{"compound": "Co/Rh(2 ML)/Cu(111) (single adatom, pseudomorphic film)", "method": "transition-state theory on RPBE with r²SCAN+rVV10's prefactor", "remark": "not checked against measurements; probably depends on the cell's size; the added element's arrangement is assumed; only a scale, as the barrier is under 3 kT", "rate per path of hopping in the second easiest direction (400 °C) [s⁻¹]": 2.3e+11}